Computed values

gaseous BClI2, name: chlorodiiodoborane by G0W0@ωB97X-D3(BJ)//ωB97X-D3(BJ) (remark: not checked against measurements) -> binding energy of occupied level 10, counted from the highest, with levels of like energy grouped 21.5 eV, binding energy of occupied level 11, counted from the highest, with levels of like energy grouped 22.3 eV, binding energy of occupied level 12, counted from the highest, with levels of like energy grouped 26.4 eV